Computed values

Q: What does HSE06+SOC give for the Hg₀.₅₆₂₅Zn₀.₃₁₂₅Mg₀.₁₂₅Se/Cd₀.₆₂₅Mg₀.₃₇₅S heterojunction, coherently strained to (001)-oriented InP?
A: The conduction band offset ΔE_c (positive if lower in Hg₀.₅₆₂₅Zn₀.₃₁₂₅Mg₀.₁₂₅Se) is 0.973 eV, the valence band offset ΔE_v (positive if lower in Cd₀.₆₂₅Mg₀.₃₇₅S) is 0.988 eV, the calculated E_g(Hg₀.₅₆₂₅Zn₀.₃₁₂₅Mg₀.₁₂₅Se) is 0.799 eV and the calculated E_g(Cd₀.₆₂₅Mg₀.₃₇₅S) is 2.76 eV.

Q: What does r2SCAN+rVV10 give for AlOCl/HfS₂ bilayer?
A: The binding energy per unit area is 11.6 meV Å⁻², the interlayer distance d is 3.33 angstrom and the dipole-induced potential step at the interface is -0.0838 eV.

Q: What does r²SCAN give for the (011) surface of orthorhombic GaZr₃N (space group Cmcm)?
A: The specific surface energy is 1.93 J/m2.

Task: estimate the r²SCAN result for Mn5Ge3 (space group P63/mcm).
Answer: atomic volume 14.0 Å³ per atom

Task: estimate the r2SCAN+rVV10 result for orthorhombic LiC(011) with a hexagonal NbSe₂(0001) overlayer, coincidence cell 3.
Answer: shortest interatomic distance across the interface 2.84 angstrom and interfacial dipole shift 0.668 eV

Task: estimate the r2SCAN+rVV10 result for P212121 KAs(001) on Fm-3m Rb2PtCl6(110).
Answer: W_sep 0.867 J/m2, shortest interatomic distance across the interface 2.89 angstrom and interfacial dipole shift -3.40 eV

Task: estimate the r2SCAN+rVV10 result for tetragonal Ca₄As₂O(001) with a monoclinic Pt₅Se₄(001) overlayer.
Answer: shortest interatomic distance across the interface 2.63 angstrom and interfacial dipole shift 2.04 eV

Task: estimate the r2SCAN+rVV10 result for the 1L-SnS/Al(111) interface.
Answer: unrelaxed work of adhesion 0.542 J/m2, monolayer–substrate separation 3.03 angstrom, contact work function 4.13 eV and change in vacuum level upon adsorption of the 2D material -0.142 eV

Task: estimate the r2SCAN+rVV10 result for cubic KZnF₃(100) with a cubic Ag(100) overlayer, coincidence cell 3 (remark: this method failed a lab check: work of separation).
Answer: W_sep 0.746 J/m2

Q: What does r2SCAN+rVV10 with HSE06 band edges give for cubic Au(111) on top of cubic Xe(111) (remark: this method failed a lab check: a barrier's change between two metals on one substrate)?
A: The φ_Bn is 3.62 eV and the φ_Bp is 3.35 eV.

Q: What does r²SCAN give for tetragonal Al₃Mn (space group I4/mmm)?
A: The ΔE_f is -0.22 eV atom⁻¹.
When Al3Mn (phase not stated) is measured, the formation enthalpy is -15.3 kcal/mol, or -0.166 eV/atom (298 K).

Q: What does r2SCAN+rVV10 give for P4/mmm TiAl(101) on Pbcn AlTaO4(010)?
A: The shortest interatomic distance across the interface is 2.06 angstrom and the interfacial dipole shift is 1.35 eV.